First-principles data

| crystal | case | functional | remark | forward intrinsic coercive field (maximum-slope estimate from the switching path) [MV/cm] | theoretical intrinsic coercivity from the steepest slope of the polarization-reversal path, backward [MV/cm] |
|---|---|---|---|---|---|
| HfO2 (polar orthorhombic Pca2₁) doped with Mg on 3.12% of the cation sublattice and charge-balanced by vacancies on 1.56% of O sites | (111) layer under equibiaxial strain of +2%, one Hf31MgO63 special quasi-random cell, domain-wall-free switching with interchange of spacer and polar sublayers | r²SCAN+rVV10 | this method missed its lab check; another path to the same state is lower; real films switch at far lower fields | 13.7 | 11.9 |
| Ge-alloyed polar Pca2₁ ZrO2 with Ge on 6.25% of cation sites | +2% biaxially strained (111) film, disorder represented by a single Zr30Ge2O64 SQS, concerted polarization flip via Pbcm as the oxygens pass between cations from one side of their plane to the other | DFT (PBEsol) | the same calculation in r2SCAN+rVV10 missed its lab check; the polar phase is strongly distorted; real films switch at far lower fields | 18.9 | 16.6 |